When an hcp Ti bicrystal boundary of symmetric tilt type, GB plane (30$\bar{3}$1), tilt axis [1$\bar{2}$10] is calculated with r²SCAN + Landauer transport (remark: this method missed its lab check), the RA_↑ is 5.55 fΩ m² and the RA_↓ is 7.35 fΩ m².
When Mo at the Σ3(112)[1$\bar{1}$0] symmetric tilt GB in fcc Cu (taking the place of copper atoms, 3.19 solute atoms per square nanometre) is calculated with r²SCAN + Landauer transport (remark: this method missed its lab check on pure metals' clean boundaries; what a magnetic solute adds depends strongly on the functional; the functionals differ on the solute's moment; may not be converged), the RA_↑ is 2.22 fΩ m² and the RA_↓ is 2.01 fΩ m².
We ran PBEsol + Landauer transport on the Co-substituted Σ5 (210)[001] STGB (Al site) of CsCl-type NiAl (with 5.45 solute atoms per square nanometre) (remark: the same calculation in r2SCAN missed its lab check on pure metals' clean boundaries; what a magnetic solute adds depends strongly on the functional; may not be converged) and found that its RA_↑ is 2.00 fΩ m² and its RA_↓ is 2.90 fΩ m².
We ran LDA + Landauer transport on Mn at the Σ9 (114)[1-10] symmetric tilt grain boundary in fcc Ir (substituting for Ir, 3.19 solute atoms per nm²) (remark: the same calculation in r2SCAN missed its lab check on pure metals' clean boundaries; a lower structure may exist; what a magnetic solute adds depends strongly on the functional; may not be converged) and found that its RA_↑ is 1.22 fΩ m² and its RA_↓ is 1.25 fΩ m².